Computed values

Experiment gives SiC (F-43m) a formation enthalpy of -65.3 kJ/mol (cubic, beta, 298.15 K). We ran r²SCAN+rVV10 on beta-SiC and found that its formation energy is -0.32 eV per atom.

We ran r2SCAN meta-GGA on Sn3Hf5 [P6_3/mcm, No. 193] and found that its formation energy is -0.44 eV per atom.

We ran r²SCAN+rVV10 on MgZnS2 [Pmn21] and found that its formation energy is -1.29 eV per atom.

When Al24Zn3O40 [Cm, No. 8] is calculated with r2SCAN meta-GGA, the formation energy is -3.05 eV per atom.

When Ca3Ga3NbSi2O14 [P321] is calculated with HSE06 hybrid DFT, the formation energy is -2.73 eV per atom.

We ran r²SCAN+rVV10 on HgAg2GeTe4 [I-4, No. 82] and found that its formation energy is -0.09 eV per atom.

We ran r2SCAN meta-GGA on half-Heusler NiYSb and found that its formation energy is -0.99 eV per atom.

When AuSe4S2Br2 [P-1, No. 2] is calculated with rev-vdW-DF2, the formation energy is -0.01 eV per atom.